First-principles data

1. Rh (space group Fm-3m), substitutional niobium impurity: LAK + defect scattering theory specific residual resistivity (dilute limit) 2.57 μΩ cm per at.%
2. Ta (space group Im-3m), substitutional silicon impurity: r²SCAN + defect scattering theory specific residual resistivity (dilute limit) 5.41 μΩ cm per at.%
3. NiSi₂ (space group Fm-3m), nickel self-interstitial: RPBE + defect scattering theory (remark: not checked against measurements; the real crystal may never be dilute in its defects) specific residual resistivity (dilute limit) 6.86 μΩ cm per at.%
4. Mo (space group Im-3m), nitrogen interstitial: PBEsol + defect scattering theory specific residual resistivity (dilute limit) 5.69 μΩ cm per at.%